Computed values

| Formula | Symmetry | Functional | Remark | Result | experiment |
|---|---|---|---|---|---|
| RhOF | Pmmn, orthorhombic | HSE | - | calculated band gap 2.1 eV | - |
| MgZr2TiN | P4/mmm | r²SCAN | - | formation energy -0.8 eV per atom | - |
| Rb₂Ac₂USe₆ | C2/m, monoclinic | r2SCAN+rVV10 | - | magnetic moment 0.0 μB per atom | - |
| Cs₂Cu₃NiF₁₀ | P1̄, triclinic | HSE | - | calculated band gap 4.3 eV | - |
| Sc₄Au₂O | I4/mmm, tetragonal | r²SCAN | - | mean Bader basin volume (Sc) 11.4 Å³; mean Bader basin volume (Au) 35.8 Å³; mean Bader basin volume (O) 12.1 Å³ | - |
| Ag₂BeSiS₄ | I4̄, tetragonal | r²SCAN | - | hole mass (in the ab plane) 1.0 m_e; hole mass (along c) 2.2 m_e | - |
| Ca₂AlTiO₆ | C2/m, monoclinic | r²SCAN | - | log moment slope with log volume 0.35; hydrostatic bulk modulus 181 GPa | - |
| D024 HfPt₃ | P6₃/mmc, hexagonal | r²SCAN | - | formation energy -1.1 eV per atom | formation enthalpy = -513 kJ/mol (298 K) |
| Sc3Hf2TiN6 | C2/m | r²SCAN | - | formation energy -2.1 eV per atom | - |
| Y2Pt2Bi | P4/mbm | r²SCAN | metallic, and in good metals electrons carry most of the heat | bulk over shear modulus 2.87; longitudinal sound speed 3.61 km/s; transverse sound speed 1.76 km/s; mean sound speed 1.98 km/s; Debye temperature 208 K; minimum lattice thermal conductivity 0.49 W/(m K) | - |
| WC-type VN | P6̄m2, hexagonal | r²SCAN | - | permittivity at 633 nm (ε1) 22; permittivity at 633 nm (ε2) 18 | - |
| Ca₅AgO₆ | C2/m, monoclinic | r²SCAN | - | hole mass (along [10−1]) 0.84 m_e; hole mass (along [101]) 19 m_e; hole mass (along b) 28 m_e | - |